Computed values

Q: What does DFT-r2SCAN give for In$_5$PAs$_4$ (Cm, No. 8) (remark: doubtful: the gap is so narrow that the bands may be inverted)?
A: The conduction-band effective mass is 0.02 m₀.

Task: estimate the PBE+U result for K$_2$TaVO$_6$ (Fm$\bar{3}$m, No. 225) (remark: doubtful).
Answer: conduction-band effective mass 0.45 m₀

Task: estimate the DFT-PBEsol result for InGaO$_3$ (Cm, No. 8) (+0.8% uniaxial strain along [001]).
Answer: conduction-band effective mass 0.18 m₀

Q: What does DFT-PBEsol give for LaScO$_3$ (P3m1, No. 156)?
A: The conduction-band effective mass is 1.02 m₀.

Task: estimate the DFT-PBE result for Ge3Si3N8 (Cc) (+2% biaxial strain in the (100) plane).
Answer: conduction-band effective mass 0.35 m₀

Q: What does rVV10 give for SnPbBr$_4$ (P2/m, No. 10) (+1.8% shear strain between [010] and [001])?
A: The conduction-band effective mass is 0.37 m₀.

Q: What does r2SCAN+D3(BJ) give for B4N3P (P-6m2) (remark: doubtful: the gap is so narrow that the bands may be inverted)?
A: The conduction-band effective mass is 0.04 m₀.

Q: What does PBE+D3(BJ)-ATM give for In$_2$GaAlS$_6$ (P$\bar{6}$m2, No. 187)?
A: The conduction-band effective mass is 0.09 m₀.

Q: What does DFT-PBE give for Ge$_2$N$_2$O (Cmc2$_1$, No. 36) (-2% biaxial strain in the (010) plane)?
A: The conduction-band effective mass is 0.32 m₀.

Task: estimate the DFT (LDA) result for Ge$_4$STe$_3$ (Pm, No. 6).
Answer: conduction-band effective mass 0.17 m₀

Task: estimate the DFT-r2SCAN result for rutile TiO$_2$ (P4$_2$/mnm, No. 136) (-2.4% uniaxial strain along [001]) (remark: doubtful).
Answer: conduction-band effective mass 0.83 m₀
Experiment gives unstrained TiO2 (anatase, I41/amd) an electron mass of 1 m_e (approximate).

Task: estimate the DFT-PBEsol result for Li$_4$SiO$_4$ (Cmcm, No. 63) (on the lattice of Li4GeO4).
Answer: conduction-band effective mass 0.59 m₀

Q: What does DFT-PBEsol give for SrCaZr$_2$O$_6$ (P4/mmm, No. 123)?
A: The conduction-band effective mass is 0.49 m₀.

Q: What does DFT-PBEsol give for Ta$_3$NbN$_4$O$_4$ (Cm, No. 8) (-3% biaxial strain in the (100) plane, other dimensions held)?
A: The conduction-band effective mass is 0.73 m₀.

Q: What does DFT-PBEsol give for As$_3$SbSeTe$_5$ (Cm, No. 8) (remark: doubtful: the gap is so narrow that the bands may be inverted)?
A: The conduction-band effective mass is 0.12 m₀.

Q: What does DFT-PBE give for MgCdZn$_2$O$_4$ (Amm2, No. 38) (+1.5% uniaxial strain along [010], other dimensions held)?
A: The conduction-band effective mass is 0.18 m₀.

Q: What does DFT-PBEsol give for Ga$_2$AlSb$_3$ (P3m1, No. 156) (remark: doubtful: the gap is so narrow that the bands may be inverted)?
A: The conduction-band effective mass is 0.02 m₀.

Q: What does DFT-PBEsol give for AlBN$_2$ (R3m, No. 160) (-1% biaxial strain in the (0001) plane)?
A: The conduction-band effective mass is 0.42 m₀.

Q: What does optB88-vdW give for Al₄TeSeS₂ (P3m1)?
A: The conduction-band effective mass is 0.48 m₀.

Q: What does DFT-PBEsol give for Ga$_4$Al$_2$P$_5$As (Cm, No. 8) (remark: doubtful)?
A: The conduction-band effective mass is 0.16 m₀.

Q: What does rev-vdW-DF2 give for Ba$_2$ScNbO$_6$ (Pmm2, No. 25) (+1.2% biaxial strain in the (010) plane)?
A: The conduction-band effective mass is 1.01 m₀.

Task: estimate the DFT-PBE result for LiMg$_6$GaO$_8$ (P4/mmm, No. 123) (+2% uniaxial strain along [110]).
Answer: conduction-band effective mass 0.42 m₀

Q: What does DFT-PBE give for Hf$_2$Zr$_3$O$_{10}$ (I4/mmm, No. 139) (+3% biaxial strain in the (001) plane, other dimensions held)?
A: The conduction-band effective mass is 0.91 m₀.

Q: What does PBE+D4 give for Zn$_2$GaAl$_3$O$_8$ (Cm, No. 8)?
A: The conduction-band effective mass is 0.32 m₀.

Task: estimate the DFT-PBE result for Sr$_2$HfZrO$_6$ (P2$_1$/c, No. 14) (+0.8% biaxial strain in the (001) plane).
Answer: conduction-band effective mass 0.68 m₀

Task: estimate the TPSS result for K$_3$Mo$_2$O$_7$Cl (P6$_3$/mmc, No. 194).
Answer: conduction-band effective mass 3.33 m₀

Q: What does DFT-PBE give for wurtzite MgTe (-0.5% biaxial strain in the (0001) plane)?
A: The conduction-band effective mass is 0.17 m₀.

Task: estimate the vdW-DF result for MoWS2Se2 (P-6m2).
Answer: conduction-band effective mass 0.67 m₀

Task: estimate the DFT-PBE result for ordered Al₀.₅In₀.₅GaO₃ (P-3m1) (-1.5% (10-10) biaxial strain).
Answer: conduction-band effective mass 0.24 m₀

Task: estimate the DFT-PBE result for SrBaHf2O6 (Fm-3m).
Answer: conduction-band effective mass 0.46 m₀

Q: What does DFT-PBE give for La$_2$Y$_2$Al$_2$O$_9$ (P3m1, No. 156)?
A: The conduction-band effective mass is 0.67 m₀.

Task: estimate the RPBE result for Sn$_4$GeSiO$_8$ (P3m1, No. 156) (remark: doubtful).
Answer: conduction-band effective mass 0.57 m₀